Simulation summary

DFT-r2SCAN predicts that the polar Pca2₁ phase of ZrO2 with 3.12 cat.% Ca and compensating vacancies on 1.56% of O sites (uniform switching through the tetragonal structure, (111) film, ε_biax = -1%, one quasirandom Zr31CaO63 cell) (remark: not checked against measurements) has a switching barrier of 33.9 meV per formula unit, an energy of the reversed state relative to the start, with the dopants left in place of 16.4 meV per formula unit and a spontaneous polarization (half the charge switched along c) of 48.7 μC/cm².

optB88-vdW//rev-vdW-DF2 predicts that B-precovered Mo(110) (23.2 B per nm²) with adsorbed MoF4 (supercell area of 1.12 nm²) (remark: the same calculation in rev-vdW-DF2 missed its lab check on clean surfaces; an adsorbed state may be short-lived; a ligand has nearly left the adsorbed molecule) has an adsorption energy (negative if bound) of -3.18 eV and a change in adsorption energy from the clean surface (positive if weaker) of 1.17 eV.

RPBE gives titanium cluster containing 5 atoms, supported on tantalum(110) (unreacted adsorbed state) (remark: the same calculation in r2SCAN+rVV10 missed its lab check) an energy of the heaped or upright form less the flat-lying form of 1.43 eV.

optB88-vdW//rev-vdW-DF2 gives the reaction WOCl4* + BH2* → WOCl3* + BH2Cl* on W(110) (remark: the same calculation in rev-vdW-DF2 missed its lab check; only an estimate, as no saddle converged; further bonds break past the saddle) an activation barrier from the separately adsorbed reactants of 0.44 eV.

PBE0-D3(BJ)//ωB97X-D3(BJ) predicts that the gas-phase dissociation AlMe3(SMe2) → AlMe3 + Me2S (remark: not checked against measurements) has a bond dissociation energy at 0 K of 0.77 eV.

CCSD(T)//ωB97X-D3(BJ) predicts that gaseous VOCl3 (name: trichlorooxovanadium) (remark: not checked against measurements; a large triples correction) has a vertical electron affinity of 2.73 eV, an adiabatic electron affinity of 3.33 eV and an anion vertical detachment energy of 3.71 eV.

CCSD(T)//ωB97X-D3(BJ) gives the Zr(NH2)3 + NH2 dissociation channel of the isolated Zr(NH2)4 molecule (remark: not checked against measurements) a bond dissociation energy at 0 K of 4.25 eV.

rev-vdW-DF2 gives SiHI2 adsorbed on Si-terminated CoSi2(111) precovered with 6.3 I per nm² (supercell area of 1.12 nm²) (remark: this method missed its lab check on clean surfaces; an adsorbed state may be short-lived) a change in adsorption energy from the clean surface (positive if weaker) of 1.05 eV.

scalar-relativistic LDA predicts that the He–Be pair (neutral atoms, isolated) (unrestricted formalism, lowest electronic state obtained) (remark: unlike r2SCAN's) has a net number of unpaired spins (0.125 Å apart) of 0.00, a net number of unpaired spins (0.6 Å apart) of 0.00, a net number of unpaired spins (0.7 Å apart) of 0.00, a net number of unpaired spins (0.8 Å apart) of 0.00 and a net number of unpaired spins (0.9 Å apart) of 0.00.

ωB97M-V//r²SCAN+rVV10 predicts that the reaction SiH4(g) + H* → SiH3* + H2(g) (exchange with a surface group; the molecule's Si atom gives one of its own H atoms to the leaving group, and takes the surface's) at a surface Si atom on H-covered Si(001)-2×1, strained by −1.5% in its plane (2.29 nm² cell) (remark: not checked against measurements) has an activation barrier (from the adsorbed state) of 2.56 eV, a transition-state energy (relative to the separated reactants) of 2.31 eV, a reverse barrier (from the adsorbed products) of 2.45 eV and an overall barrier (largest rise from any state to a later one, desorption included) of 2.56 eV.

LAK on r²SCAN geometries gives a Zn atom (bonded to 3 O; to 4 O without the defect; 1.73 Å from the defect) at an O vacancy (charge 0; the missing O was bonded to 1 In, 1 Ga and 2 Zn; nearest metals Ga at 1.5 Å, Zn at 1.7 Å, In at 2.3 Å, Zn at 2.6 Å and Zn at 3.3 Å) in amorphous InGaZnO4 (remark: such values missed their lab check; a learned potential made the glass) a quadrupole coupling C_Q of ⁶⁷Zn of 12.0 MHz.

r²SCAN+rVV10//rev-vdW-DF2 gives the decomposition of chemisorbed or physisorbed CH2CH to surface-bound C2H2 and H on Al/Ir-terminated IrAl(110) (remark: not checked against measurements) a reaction energy (each species adsorbed separately) of -0.69 eV.

r²SCAN + SOC + Boltzmann transport with a constant relaxation time predicts that ε-Cu3Sn in Pmmn (r2SCAN structure, axes a < c < b) (remark: the same calculation in r2SCAN missed its lab check on Hall coefficients for a constant mean free path) has an ordinary weak-field Hall coefficient at 295 K (negative if electron-like) (field along a) of 0.228 ×10⁻¹⁰ m³/C, an ordinary weak-field Hall coefficient at 295 K (negative if electron-like) (field along b) of 0.508 ×10⁻¹⁰ m³/C, an ordinary weak-field Hall coefficient at 295 K (negative if electron-like) (field along c) of 1.19 ×10⁻¹⁰ m³/C and an ordinary weak-field Hall coefficient at 295 K (negative if electron-like) (averaged over directions) of 0.642 ×10⁻¹⁰ m³/C.

DFT-HSE06 predicts that wz-GaN:Ca,Hf with 4.17% Ca and 4.17% Hf as percentages of all cation sites (fully relaxed, single Ga44Ca2Hf2N48 SQS) (remark: not checked against measurements) has an electromechanical coupling kt² of 2.8 %.

transition-state theory on HSE06-D3(BJ)//r²SCAN+rVV10 gives the reaction O-[C4H12NSi]* + Ru(EtCp)2 → O-Ru(EtCp)* + [C4H12NSi]EtCp (Ru(EtCp)2 = bis(ethylcyclopentadienyl)ruthenium) at a full inhibitor layer of bis(dimethylamino)dimethylsilane (bound by SiMe2(NMe2)2 + H* → SiC4H12N* + C2H7N; 2.0 per nm²), less one molecule per cell, on β-Si3N4(0001) with 6.0 × 10¹⁴ cm⁻² OH and 6.0 × 10¹⁴ cm⁻² NH (1.50 nm² supercell, gas pressure 10 Pa) (remark: not checked against measurements; from a constrained structure, not a true saddle; the final products' energy is unknown; the slab has a lower form; with estimated vibrations) a log10 of the net rate per site in s⁻¹, ignoring competing reactions (150 °C) of -63.3, a log10 of the net rate per site in s⁻¹, ignoring competing reactions (250 °C) of -51.4 and a log10 of the net rate per site in s⁻¹, ignoring competing reactions (350 °C) of -43.4.

ωB97M-V/SMD//B3LYP-D4 with no outer waters predicts that the ligand-exchange equilibrium [Ga(H2O)6]³⁺ + SO3²⁻ ⇄ [Ga(SO3)(H2O)5]⁺ + H2O in aqueous medium (ligand, in any protonation state: sulfite) (remark: this method missed its lab check; the method's mean absolute error on like measurements is 8.1 log units) has a log10 of the binding constant at 25 °C of 26.9 and a standard Gibbs energy of reaction at 25 °C of -153.5 kJ/mol.